Calculated properties

harmonic transition-state theory on optB88-vdW//rev-vdW-DF2 predicts that RuO4* → RuO3* + O* on Ru(0001) precovered with 7.9 H/nm² (lateral cell area: 1.02 nm²) (remark: the same calculation in rev-vdW-DF2 missed its lab check on clean surfaces' barriers; no saddle, as the path falls straight to the products; may be too fast, as any rise to the separated fragments isn't counted) has a log10 of the reactive sticking probability at 300 °C, assuming no blocking by the layer of 0.0.